| crystal | symmetry | case | functional | result |
|---|---|---|---|---|
| CdBiS2Cl | Pnma | - | DFT-PBEsol | longest Cl–X distance (X = first-shell neighbor) 2.676 Å |
| manganese chloride MnCl₂ | C2/m, no. 12 | +1.2% equibiaxial strain in (001) | rev-vdW-DF2 | longest Cl–X distance (X = first-shell neighbor) 2.539 Å; relative change in the (001) interplanar spacing -0.930 % |
| ordered HfBr₁.₅Cl₁.₅ | Cm, no. 8 | +1% equibiaxial strain in (001) | PBE+D3(BJ) | longest Cl–X distance (X = first-shell neighbor) 2.564 Å; relative change in the (001) interplanar spacing -0.480 % |
| ScTaSb2Cl2 | P2/m | at 2 GPa | PBE+D3(BJ) | longest Cl–X distance (X = first-shell neighbor) 2.545 Å; volume strain εV -4.424 % |
| aluminum chloride AlCl₃ | C2/m, no. 12 | +2.4% equibiaxial strain in (001) | PBE+D3(BJ) | longest Cl–X distance (X = first-shell neighbor) 2.350 Å; relative change in the (001) interplanar spacing -0.599 % |
| silver sodium chloride AgNa₄Cl₅ | Immm, no. 71 | -1.5% equibiaxial strain in (001) | DFT-PBEsol | longest Cl–X distance (X = first-shell neighbor) 2.806 Å; relative change in the (001) interplanar spacing 1.393 % |
| lanthanum gallium aluminum chloride La₃Ga₂Al₂Cl | Cm, no. 8 | under uniaxial strain of -0.8% in the [010] direction | DFT-PBEsol | longest Cl–X distance (X = first-shell neighbor) 3.082 Å; average transverse strain 0.182 % |
| ordered CeCl₁.₅Br₁.₅ | Pm, no. 6 | under uniaxial strain of -1.2% in the [010] direction | DFT-PBE | longest Cl–X distance (X = first-shell neighbor) 3.625 Å; average transverse strain 0.720 % |